According to r2SCAN+SOC, CoNi in No. 221 has a net magnetic moment of 1.31 μB/atom. As measured, Co0.5Ni0.5 (alloy, fcc, Fm-3m) has a saturation moment per atom of 1.173 μB (298 K).